{"compound": "SrP3N6H", "space_group": "P21/c", "method": "r2SCAN", "effective mass of electrons along the crystallographic b axis [mₑ]": 0.84, "conduction-band effective mass 7° off the bc-plane normal [mₑ]": 0.97, "electron effective mass at 7° from the c axis [mₑ]": 2.0}
{"compound": "VSb(SeO3)4", "space_group": "P21/c", "method": "r2SCAN", "effective mass of electrons along the crystallographic b axis [mₑ]": 6.5, "electron effective mass at 5° from the c axis [mₑ]": 7.1, "conduction-band effective mass 5° off the bc-plane normal [mₑ]": 8.7}
{"compound": "K2Mn(CO3)2", "space_group": "R-3m, #166", "method": "r2SCAN+U", "electron effective mass in the ab plane [mₑ]": 0.94, "effective mass of electrons along the crystallographic c axis [mₑ]": 1.7}
{"compound": "C6H14F2MoN2O4", "space_group": "C2/c, #15", "method": "r2SCAN+rVV10", "effective mass of electrons along the crystallographic c axis [mₑ]": 10}
{"compound": "MgMn5FeO12", "space_group": "P1, #1", "method": "r2SCAN+U+rVV10", "effective electron mass at 4° to the b* axis [mₑ]": 1.3, "electron effective mass along a direction 5° from [100] [mₑ]": 1.7, "electron effective mass at 5° from c* [mₑ]": 2.9}
{"compound": "TlSbH2Cl8", "space_group": "P-1, #2", "method": "r2SCAN+rVV10", "effective mass of electrons in the [1−10] direction [mₑ]": 2.0, "effective mass of electrons in the [110] direction [mₑ]": 20, "m_e* (⊥ ab) [mₑ]": 47}
{"compound": "rhombohedral NdOF", "method": "r2SCAN", "electron effective mass in the ab plane [mₑ]": 0.82}
{"compound": "UMoO5", "space_group": "Pcca, #54", "method": "r2SCAN+U", "effective mass of electrons along the crystallographic b axis [mₑ]": 8.0, "electron effective mass along a [mₑ]": 8.7}
{"compound": "PbSeO3", "space_group": "P2_1/m, #11", "method": "r2SCAN", "effective mass of electrons along the crystallographic b axis [mₑ]": 0.41, "m_e* at 13° from [101] [mₑ]": 0.46, "m_e* at 8° from [10−1] [mₑ]": 1.1}
{"compound": "LiY2TaO6", "space_group": "R3, #146", "method": "r2SCAN", "electron effective mass in the ab plane [mₑ]": 9.8, "effective mass of electrons along the crystallographic c axis [mₑ]": 2.9}
{"compound": "IrBiP", "space_group": "P2_1/c, #14", "method": "r2SCAN", "effective mass of electrons along the crystallographic b axis [mₑ]": 0.18, "conduction-band effective mass 16° off the bc-plane normal [mₑ]": 0.39, "electron effective mass at 16° from the c axis [mₑ]": 0.69}
{"compound": "CsSmSnS3", "space_group": "P2_1/m, #11", "method": "r2SCAN+rVV10", "effective mass of electrons along the crystallographic b axis [mₑ]": 0.20, "m_e* at 18° from [10−1] [mₑ]": 2.5, "m_e* at 2° from [101] [mₑ]": 2.9}